First-principles data

## cluster of 5 In atoms on Mo(110), lowest-energy structure found, unreacted with the surface
RPBE results
remark: the same calculation in r2SCAN+rVV10 missed its lab check; a larger cell may hold a lower, longer shape
island binding energy per atom with respect to well-separated adatoms (> 0 if bound): 0.13 eV
binding energy of one atom to the rest of the adsorbed cluster, relative to an isolated adatom (positive if bound): 0.14 eV
E<sub>bind</sub> per atom, free-atom reference (positive = stable): 2.70 eV
E_3 + E_2 − E<sub>N</sub> (adsorbed clusters, N the total number of atoms): 0.22 eV

## cluster of 4 Ti atoms on a WSe<sub>2</sub> monolayer, lowest-energy structure found, unreacted with the surface
HSE06+D3(BJ)//r2SCAN+rVV10 results
remark: the same calculation in r2SCAN+rVV10 missed its lab check
island binding energy per atom with respect to well-separated adatoms (> 0 if bound): 1.03 eV
E<sub>bind</sub> per atom, free-atom reference (positive = stable): 2.57 eV
E_2 + E_2 − E<sub>N</sub> (adsorbed clusters, N the total number of atoms): 2.34 eV

## cluster of 4 Ir atoms on the clean rutile TiO<sub>2</sub>(110) surface, lowest-energy structure found, unreacted with the surface
rev-vdW-DF2 results
remark: the same calculation in r2SCAN+rVV10 missed its lab check; depends on the slab's thickness
island binding energy per atom with respect to well-separated adatoms (> 0 if bound): 2.23 eV
binding energy of one atom to the rest of the adsorbed cluster, relative to an isolated adatom (positive if bound): 3.56 eV
energy per atom above the bulk-metal reference: 2.65 eV
E<sub>bind</sub> per atom, free-atom reference (positive = stable): 5.05 eV
E_2 + E_2 − E<sub>N</sub> (adsorbed clusters, N the total number of atoms): 3.59 eV

## cluster of 2 Mo atoms on Pt(111), lowest-energy structure found, unreacted with the surface
RPBE results
remark: the same calculation in r2SCAN+rVV10 missed its lab check
island binding energy per atom with respect to well-separated adatoms (> 0 if bound): 0.11 eV
binding energy of one atom to the rest of the adsorbed cluster, relative to an isolated adatom (positive if bound): 0.22 eV
energy per atom above the bulk-metal reference: 1.24 eV
E<sub>bind</sub> per atom, free-atom reference (positive = stable): 4.41 eV

## a 6-atom Ti cluster on bare tetragonal W2N(001), of the β-Mo2N type, lowest form found, unreacted with the surface
GGA-PBEsol results
remark: the same calculation in r2SCAN+rVV10 missed its lab check; a larger cell may hold a lower, longer shape; rests on an intact structure that is metastable against reacting with the surface; the surface is metastable, as it has a lower form
island binding energy per atom with respect to well-separated adatoms (> 0 if bound): 0.52 eV
binding energy of one atom to the rest of the adsorbed cluster, relative to an isolated adatom (positive if bound): 0.76 eV
energy per atom above the bulk-metal reference: -0.19 eV
E<sub>bind</sub> per atom, free-atom reference (positive = stable): 6.01 eV
E_4 + E_2 − E<sub>N</sub> (adsorbed clusters, N the total number of atoms): 0.81 eV
E_3 + E_3 − E<sub>N</sub> (adsorbed clusters, N the total number of atoms): 1.47 eV

## Ti_4 cluster on the bare (0001) surface of θ-TaN with Ta as the outermost layer, lowest-energy structure found, unreacted with the surface
RPBE results
remark: the same calculation in r2SCAN+rVV10 missed its lab check
island binding energy per atom with respect to well-separated adatoms (> 0 if bound): 0.02 eV
binding energy of one atom to the rest of the adsorbed cluster, relative to an isolated adatom (positive if bound): -0.18 eV
energy per atom above the bulk-metal reference: -0.07 eV
E<sub>bind</sub> per atom, free-atom reference (positive = stable): 4.88 eV
E_2 + E_2 − E<sub>N</sub> (adsorbed clusters, N the total number of atoms): 0.37 eV

## Au2 cluster adsorbed on Si(111) with 1 ML H (H to top Si atom ratio of 1:1), putative global minimum, including any reaction with the surface
HSE06+D3(BJ)//r2SCAN+rVV10 results
remark: the same calculation in r2SCAN+rVV10 missed its lab check; it reacts with the surface, and a lower structure may well be missing
island binding energy per atom with respect to well-separated adatoms (> 0 if bound): 1.49 eV
E<sub>bind</sub> per atom, free-atom reference (positive = stable): 2.39 eV

## cluster of 6 Mn atoms on Ru(0001), lowest-energy structure found, unreacted with the surface
r2SCAN+rVV10 results
remark: this method missed its lab check; a larger cell may hold a lower, longer shape; the program warned about an electronic state
island binding energy per atom with respect to well-separated adatoms (> 0 if bound): 0.12 eV
binding energy of one atom to the rest of the adsorbed cluster, relative to an isolated adatom (positive if bound): 0.27 eV
E<sub>bind</sub> per atom, free-atom reference (positive = stable): 3.77 eV
E_4 + E_2 − E<sub>N</sub> (adsorbed clusters, N the total number of atoms): 0.51 eV
E_3 + E_3 − E<sub>N</sub> (adsorbed clusters, N the total number of atoms): 0.35 eV